Simulation summary

Cs3SmP2S8 (P21/c), (101) surface, ending in Cs (out of CsS) over half a plane of S, S, S (out of CsS), S (out of CsS), 2 P (out of CsP2S), CsS (out of CsP2S), Cs (out of CsS), Sm, 2 S, Cs (out of CsS), 2 S, half a plane of S, S, S (out of CsS) and 2 S; r2SCAN+rVV10 (remark: 4f levels left out); energy of occupied surface states above the valence band maximum 0.46 eV; scalar surface stress ½ Tr f (positive if tensile) 0.0 N/m
K3HSe2O8 (No. 15), (001) face, outermost layer a half layer of K, subsurface K and 2 O; DFT-r2SCAN; energy of occupied surface states above the valence band maximum 0.60 eV; scalar surface stress ½ Tr f (positive if tensile) 0.0 N/m
K2NaGaP2 (No. 72), (011) face, outermost layer P, subsurface K; r2SCAN+rVV10; energy of occupied surface states above the valence band maximum 0.21 eV; scalar surface stress ½ Tr f (positive if tensile) 0.2 N/m
spinel MgRh2O4 (No. 227), (100) face, outermost layer a half layer of Mg, subsurface 2 O; DFT-r2SCAN; energy of occupied surface states above the valence band maximum 0.10 eV; bulk CBM minus lowest unoccupied surface-state energy 0.68 eV; scalar surface stress ½ Tr f (positive if tensile) 2.2 N/m
breyite (CaSiO3) (P-1), (011) surface, ending in O over CaO2; DFT-r2SCAN; energy of occupied surface states above the valence band maximum 0.80 eV; bulk CBM minus lowest unoccupied surface-state energy 0.13 eV; scalar surface stress ½ Tr f (positive if tensile) 0.7 N/m
BeO (P42/mnm), (110) surface, ending in half a plane of Be2O2 over Be; DFT-r2SCAN; energy of occupied surface states above the valence band maximum 0.29 eV; bulk CBM minus lowest unoccupied surface-state energy 1.54 eV; scalar surface stress ½ Tr f (positive if tensile) -0.7 N/m
scheelite-type LuVO4 (No. 88), (112) face, outermost layer O, subsurface 2 O; DFT-r2SCAN; energy of occupied surface states above the valence band maximum 0.29 eV; scalar surface stress ½ Tr f (positive if tensile) 1.0 N/m
CsUVO6 (P21/c), (001) surface, ending in O over V; DFT-r2SCAN; energy of occupied surface states above the valence band maximum 0.13 eV; scalar surface stress ½ Tr f (positive if tensile) 0.0 N/m